First-principles data

the gas-phase dissociative ionization e⁻ + MoMeCl4 → MoCl4⁺ + CH3 + 2 e⁻
functional: ωB97M-V//ωB97X-D3(BJ)
remark: not checked against measurements
thermochemical onset at 0 K: 9.89 eV

the gas-phase silylation RhCl(CO)2 + SiH2Cl2 → Rh(SiHCl2)(CO)2 + HCl
functional: ωB97X-D3(BJ)
ΔrS(298 K, 1 bar): -20.9 J/(mol K)
zero-point energy correction to the reaction enthalpy: -6.5 kJ/mol

CH2CN adsorbed on CoSi(100) exposing both Co and Si atoms
functional: r²SCAN+rVV10//rev-vdW-DF2
remark: the same calculation in rev-vdW-DF2 missed its lab check; the slab's lower magnetic state isn't used
ΔEf (vs. CH4(g), NH3(g), H2(g)): 3.19 eV

Pca2_1 HfO2:Zr (50% of cation sites) with the dopants placed in successive adjacent cation planes perpendicular to the polar phase's c axis, stress-free, Hf16Zr16O64 cell, lowest unconstrained path found for polarization reversal in 32 formula units
functional: GGA-PBEsol
remark: not checked against measurements
ferroelectric switching barrier: 56.4 meV per formula unit

the gas-phase dissociation Ti(OEt)⁻ → Ti + OEt⁻
functional: ωB97M-V//ωB97X-D3(BJ)
remark: not checked against measurements; a ground state's spin is unsure
dissociation energy at 0 K: 3.01 eV

underdense amorphous InGaZnO4 of density 4.75 g/cm³, In atom (bonded to 5 O; 3.81 Å from the defect) at an O vacancy holding one H (charge -1; as H on metal; the missing O was bonded to 2 In and 1 Ga; nearest metals Ga at 1.6 Å, In at 2.3 Å, Ga at 3.3 Å, In at 3.6 Å and In at 3.7 Å)
functional: LAK on r²SCAN geometries
remark: such values missed their lab check, which had only other elements; a learned potential made the glass; metals trap two of the electrons, and in HSE06 such forms are almost never as stable as charge +1
quadrupole coupling constant C_Q of ¹¹⁵In: 230 MHz

TiN in Fm-3m, (113) surface, unreconstructed, vicinal to N-ended (111), second lowest-energy edge termination in PBEsol at midway chemical potentials, whose least coordinated atom is Ti with 3 neighbours, with 1.3 fewer N atoms per period than the crystal and its terraces would have
functional: RPBE on rescaled PBEsol geometries
remark: not checked against measurements
work function: 3.22 eV
lab value: TiN (Fm-3m): work function = 4.6 eV

hydrogen interstitial (H_i) in a-In-Ga-Zn-O with In:Ga:Zn = 2:3:1, mean over samples
functional: HSE06 (relaxed in HSE06) + transition-state theory with r²SCAN prefactors
remark: a learned potential made the glass; the activation energy is too high, to judge by measurements
activation energy of the defect's diffusivity at charge +1, 100 to 400 °C: 1.35 eV

aqueous-phase [Y(OH)(H2O)7]2+, dodecahedral, singlet
functional: ωB97M-V/SMD//B3LYP-D4 with no outer waters
WBI(Y–OH): 0.69
lowest Y–OH2 Wiberg bond index: 0.27
largest Wiberg index between yttrium and any aqua ligand: 0.30

gaseous CH3CHNH, 10 Pa in 100 Pa of N2
functional: unimolecular rate theory on CCSD(T)//PBE0-D3(BJ)
remark: the same calculation in ωB97M-V missed its lab check on main-group rates; faster routes may be missing
upper-limit log10 k_tot (k_tot in s⁻¹), single-step unimolecular dissociation, all channels, 100 °C: -35.6
upper-limit log10 k_tot (k_tot in s⁻¹), single-step unimolecular dissociation, all channels, 200 °C: -24.5
upper-limit log10 k_tot (k_tot in s⁻¹), single-step unimolecular dissociation, all channels, 300 °C: -17.3
upper-limit log10 k_tot (k_tot in s⁻¹), single-step unimolecular dissociation, all channels, 400 °C: -12.3
conservative (lower-bound) decomposition temperature, total one-step unimolecular rate of 0.01 s⁻¹: 800 °C

electron-impact ion-pair formation from gas-phase SbOBr2 giving SbBr2⁺ and O⁻
functional: PBE0-D3(BJ)//ωB97X-D3(BJ)
remark: not checked against measurements
thermochemical onset at 0 K: 9.63 eV

Si(001)-2×1 with all other surface sites capped by H, band of the antisymmetric Si-H stretch of SiH3 bonded to Ge (2 modes per cell) at the reacting site after the step Si2H6(g) → SiH3* + SiH3* (at the two atoms of one dimer (bare Si and bare Ge)), 2.4 nm² cell
functional: r²SCAN+rVV10
remark: not checked against measurements; this method's intensities are noisy on Si and Ge, and weak ones by twofold or more; the product may have lower forms
IR intensity per cell from the dynamic dipole normal to the surface: 12 km/mol

dizirconium silicide (Zr2Si) in I4/mcm, #140
functional: r²SCAN
unit cell dimension a: 6.629 Å
lattice parameter c: 5.298 Å
lab value: a = 6.609 Å (tetragonal)

amorphous indium gallium zinc oxide with an atomic ratio of In:Ga:Zn = 3:2:1, O atom (bonded to 2 In and 1 Ga; 3.09 Å from the defect) at an O vacancy (charge 0; the missing O was bonded to 2 In, 1 Ga and 1 Zn; nearest metals Zn at 1.7 Å, Ga at 1.7 Å, In at 2.6 Å, In at 3.0 Å and In at 3.7 Å)
functional: r²SCAN
remark: not checked against measurements; a learned potential made the glass; with the core hole its sign may differ
initial-state O 1s binding energy relative to the average for oxygen in the defect-free film: 0.25 eV
change in the atom's initial-state O 1s binding energy on introducing the defect: 0.11 eV

scandium trialuminide (Al3Sc), close-packed B-type step (triangular microfacet) on the (111) surface, L12 structure, unreconstructed, one layer high
functional: LDA on rescaled PBEsol geometries
remark: the same calculation in r2SCAN+rVV10 missed its lab check
ratio of step energies (this one's per length to that of the A step (close-packed, with a square microfacet)): 1.08

amorphous In2O3, O atom (bonded to 4 In; 3.86 Å from the defect) at an O vacancy holding two H (charge 0; as two H on metals; the missing O was bonded to 4 In; nearest metals In at 1.8 Å, In at 2.4 Å, In at 2.5 Å, In at 3.1 Å and In at 3.7 Å)
functional: r²SCAN
remark: not checked against measurements; a learned potential made the glass; with the core hole its sign may differ
initial-state O 1s binding energy relative to the average for oxygen in the defect-free film: -0.15 eV
change in the atom's initial-state O 1s binding energy on introducing the defect: -0.26 eV

Si0.5Ge0.5(100)-(2×1):Cl (one Cl per dimer atom), etch step (*Ge)2(*SiCl)GeCl + H(g) → (*Ge)(*SiCl)GeHCl + *Ge• (H• breaking the Ge-Ge back bond), at a site with one Ge that starts bonded to Cl at 2.16, Ge at 2.44, Ge at 2.45 and Si at 2.47 Å, whose 2.45 Å bond breaks, 1.22 nm² cell
functional: r²SCAN+rVV10
remark: this method missed its lab check on barriers; no saddle was found; one random arrangement of the alloy; semilocal DFT tends to lower or remove radicals' barriers
activation energy barrier with the start of the path taken as zero: 0.00 eV

anion dissociation (MoFCl4⁻ → MoFCl3⁻ + Cl, gas phase)
functional: ωB97M-V//ωB97X-D3(BJ)
remark: not checked against measurements
dissociation energy at 0 K: 3.40 eV

one added water molecule (whole or as two hydroxyls) in amorphous Ga-Zn oxide (Ga:Zn = 1:1), at a site beside a void where it rests at charge 0 as two hydroxyls, with O bonded to Ga at 1.88 Å, Ga at 1.98 Å, and O bonded to Ga at 2.00 Å, Ga at 2.14 Å, Ga at 2.20 Å, Fermi level at the conduction band minimum, against water vapour
functional: HSE
remark: a learned potential made the glass; not checked against measurements, and a related check on crystals missed; without dispersion; one site in one model
E_form, charge state 0: -0.27 eV

[Hf(OH)6]2- + C3H4O4 = [Hf(C3H2O4)(OH)4]2- + 2 H2O (aqueous), ligand, in any protonation state: malonate
functional: PBE0-D3(BJ)/SMD//B3LYP-D4 with 12 explicit outer waters
remark: not checked against measurements, and ωB97M-V/SMD's mean absolute error on binding constants is 1.8 log units; a structure keeps a stray imaginary mode
base-10 logarithm of the equilibrium constant at 25 °C: 15.9

indium phosphide (InP) in F-43m, #216, in shear on (110) along [1-10], other stresses relaxed
functional: r²SCAN
elastic strain energy per atom at a shear strain of 1.4%: 0.3 meV/atom
elastic strain energy per atom at a shear strain of 3.5%: 2.2 meV/atom
elastic strain energy per atom at a shear strain of 7%: 8.7 meV/atom
elastic strain energy per atom at a shear strain of 10.5%: 19.4 meV/atom
elastic strain energy per atom at a shear strain of 14%: 34.1 meV/atom
elastic strain energy per atom at a shear strain of 17.5%: 52.5 meV/atom

Ca-doped antipolar orthorhombic Pbca ZrO2 with 3.12% Ca on the cation sites and 1.56% charge-compensating O vacancies on the O sites, clamped to the polar phase's (001) plane at -1% biaxial strain, in its own lowest orientation, one quasi-random Zr31CaO63 cell
functional: HSE06 on r²SCAN+rVV10 geometries
remark: not checked against measurements
HOMO offset relative to the polar Pca2_1 film, with levels aligned at the anions: -0.11 eV
conduction-band offset relative to the polar Pca21 film (anion-aligned): 0.05 eV

gas-phase reaction Pb(OEt)4 → PbH(OEt)3 + MeCHO
functional: transition-state theory on ωB97M(2)//PBE0-D3(BJ)
remark: not checked against measurements
log10 k_uni (s⁻¹) in the high-pressure limit at 200 °C: -7.7
log10 k_uni (s⁻¹) in the high-pressure limit at 300 °C: -4.0
log10 k_uni (s⁻¹) in the high-pressure limit at 400 °C: -1.4

aluminum-containing Σ = 7 (321)[-111] symmetrical tilt boundary in face-centred cubic Rh, substituting for Rh, 3.7 solute atoms per nm²
functional: LAK + Landauer transport
remark: the same calculation in r2SCAN missed its lab check on pure metals' clean boundaries; the solute changed the boundary's structure; may not be converged
excess specific resistance relative to the clean boundary: -0.005 fΩ m²
resistance-area product: 0.489 fΩ m²
⟨R⟩, average electron reflection probability: 53.2 %
Landauer G/A: 1.088 ×10¹⁵ S/m²